DFT results

Q: What does r²SCAN+rVV10 give for the hydroxylated (0001) surface of wurtzite ZnO with 5.6 nm⁻² bridging OH, after F-for-OH exchange of 5.5 nm⁻² (surface unit cell of 1.08 nm²) (remark: the polar slab has an unscreened field)?
A: The mean Bader charge per added fluorine atom bonded to 3 Zn is -0.78 e and the mean F-Zn bond length for added fluorine bonded to 3 Zn is 2.141 Å.

Task: estimate the r²SCAN+rVV10 result for initially bare Mo(110), after adsorbing 14.3 Cl per nm² (0.84 nm² cell) (remark: a rebuilt layer, which a real surface needn't reach).
Answer: mean Bader charge per added chlorine atom bonded to 3 Mo -0.57 e and mean Cl-Mo bond length for added chlorine bonded to 3 Mo 2.514 Å